Compound; Symmetry; Case; Theory; Result
ordered CdSe0.75Te0.25; Cm; ε_biax = -1.2% in the (100) plane; MACE-MPA-0 (machine-learned potential); "strain-induced change in total energy 2.038 meV/atom; average in-plane stress (tensile positive) -0.863 GPa"
Al4GaNP4; Imm2; +1% strain applied along the [001] axis; PET-OMat-S (machine-learned potential); "strain-induced change in total energy 0.521 meV/atom; uniaxial stress (tension positive) 0.895 GPa"
MnCr2SiSe6; R3; +2% equibiaxial strain in (0001), other strain components zero; MACE-MPA-0 (machine-learned potential); "strain-induced change in total energy 7.786 meV/atom; average in-plane stress (tensile positive) 2.925 GPa"
güggenite (MgCu2O3); -; [100]–[001] shear strain: +3%; PET-MAD-S 1.6 (machine-learned potential); "strain-induced change in total energy 1.692 meV/atom; shear component of the stress tensor 1.802 GPa"